Computed values

[r²SCAN+D3(BJ)] C34H24Te2 (space group No. 15) (remark: doubtful: two programs disagree under rVV10): unit-cell edge length a = 29.13 angstrom, c-axis length = 17.68 angstrom
[HSE] BGeMn (space group No. 11): mean atomic volume = 10.5 Å^3/atom
[revTPSS] CrCs2H6Li (space group No. 164), alternating spin-up and spin-down (10-11) planes: magnetic moment per atom = 0.00 μB/atom
[GGA-PBEsol] Ag8Si (space group No. 139): mean atomic volume = 16.4 Å^3/atom
[MS2] Sr2BiSbO6 (space group R-3), on the lattice of Ca2BiSbO6: calculated smallest valence-to-conduction band gap at the same k-point = 3.265 eV
[GGA-PBEsol] CsMg3ZnPAs2 (space group Pmm2): extinction coefficient κ (λ = 193 nm) = 1.939
[r²SCAN-L] Al6Co5 (space group No. 71), uniaxially strained by +1.6% along [100]: calculated band gap = 0.00 eV
[mBJ] Cu2GaInS4 (space group No. 121), under 6 GPa pressure: calculated band gap = 1.19 eV
[MS-B86bl] BaFeHO2 (space group No. 123), spin-parallel state: DOS within ~0.4 eV of EF = 0.330 states/eV per atom, spin polarisation near the Fermi level = -36.32 %, max. atomic spin moment ms = 3.029 Bohr magnetons
[r²SCAN] Ca3GdNP2 (space group Immm): magnetic moment per atom = 1.00 μB/atom
[HSEsol] BaO12S4Sc2 (space group No. 2): calculated smallest valence-to-conduction band gap at the same k-point = 5.216 eV
[GGA-PBEsol] Ge5Sn (space group No. 11): DOS within ~0.4 eV of EF = 0.071 states/eV per atom
[OFR2] CuNpOSb (space group No. 129): magnetic moment per atom = 0.82 μB/atom
[GGA-PBEsol] Hg4SeTe4Zn (space group No. 8) (remark: without LO-TO splitting): maximum zone-center phonon frequency (no LO-TO splitting) = 201 1/cm
[PET-OMat-S (machine-learned potential)] MnAs (space group P63/mmc): formation energy per atom = -0.25 eV per atom; vs experiment: formation enthalpy = -57.7 kJ/mol (NiAs type, 298 K)
[GGA-PBEsol] BC3Nb3 (space group No. 44): formation energy per atom = -0.24 eV per atom
[HSE] In2O7Si2 (space group No. 12), under biaxial strain of -4.5% in the (010) plane: calculated smallest valence-to-conduction band gap at the same k-point = 4.789 eV, strain-induced change in total energy = 41.60 meV/atom, average of the two in-plane principal stresses (tension taken as positive) = -12.09 GPa
[OFR2] AlC6Si5Zr12 (space group No. 189), lattice parameters set to Nb12AlSi5C6 values: calculated band gap = 0.00 eV
[r²SCAN] Co4GaN2Zn (space group No. 187): formation energy per atom = 0.06 eV per atom
[r²SCAN] RbRuSe2 (space group C2/c), at 1.5 GPa: DOS within ~0.2 eV of EF = 0.686 states/eV per atom
[AM05] rock-salt RbF (space group Fm-3m) (remark: doubtful): harmonic mean of the directional hole effective masses = 3.106 m0
[GGA-PBEsol] Ag2Co2Cu3 (space group No. 160), under 6 GPa pressure: magnetic moment per atom = 0.45 μB/atom
[DD-PBE0] KTlO (space group C2/m), -1.2% uniaxial strain along [010]: calculated smallest valence-to-conduction band gap at the same k-point = 2.961 eV
[GGA-PBEsol] Al4InGaN2 (space group P-6m2): mean atomic volume = 13.5 Å^3/atom
[DD-r²SCANH] C12H8AgN5O3 (space group No. 5), under 1.5 GPa pressure: calculated band gap = 4.81 eV
[SevenNet-0 (machine-learned potential)] CoNi12Sn3 (space group No. 123): min. optical phonon freq. at Γ (imag. as negative) = 58.81 1/cm
[AM05] AlKTe2 (space group No. 84) (remark: doubtful: it includes the strain energy of another functional's geometry): formation energy per atom = -0.74 eV per atom
[OFR2] IrMgSc2 (space group No. 123), under biaxial strain of +1% in the (110) plane: mean atomic volume = 20.2 Å^3/atom
[rev-vdW-DF2] GaIn3S4 (space group No. 8), under biaxial strain of +2% in the (100) plane: mean atomic volume = 26.1 Å^3/atom
[SevenNet-l3i5 (machine-learned potential)] FeIrTi2 (space group No. 123): mean atomic volume = 14.1 Å^3/atom
[r²SCAN+rVV10] Ga2Mn2Se5 (space group No. 164) (remark: not the ground state): calculated band gap = 0.00 eV
[HSE06+D3(BJ)] S2Se2Te2Zr3 (space group No. 156), P3m1 ordered phase, 33% dissimilar pairs: DOS within ~0.4 eV of EF = 0.152 states/eV per atom